Calculated properties

Crystal, Symmetry, Theory, Volume [Å3/atom]
Sr2Ca2Zn2P2BiSb, "Cm, #8", optB88-vdW, 27.3